Computed values

r²SCAN+U gives Sr4FeRuO8 [Cmmm, No. 65] a first-order pressure coefficient of the electronic gap of -14.2 meV/GPa, a computed slope of E_g versus the natural logarithm of volume of 1.86 eV, a computed derivative of the smallest direct gap with respect to ln V of 1.78 eV, a d ln M/d ln V of 0.13 and a modulus of hydrostatic compression of 131 GPa.
r²SCAN+rVV10 predicts that RhPS4 [P-1, No. 2] has a first-order pressure coefficient of the electronic gap of -59.2 meV/GPa, a computed slope of E_g versus the natural logarithm of volume of 0.93 eV, a computed derivative of the smallest direct gap with respect to ln V of 0.72 eV and a modulus of hydrostatic compression of 15.7 GPa.
r2SCAN predicts that MgHgS2 [R3m] has a first-order pressure coefficient of the electronic gap of 38.9 meV/GPa, a computed slope of E_g versus the natural logarithm of volume of -2.29 eV, a computed derivative of the smallest direct gap with respect to ln V of -2.29 eV and a modulus of hydrostatic compression of 58.8 GPa.
r2SCAN gives Sc11Nb3O24 [P1, No. 1] a first-order pressure coefficient of the electronic gap of 2.6 meV/GPa, a computed slope of E_g versus the natural logarithm of volume of -0.46 eV and a modulus of hydrostatic compression of 181 GPa.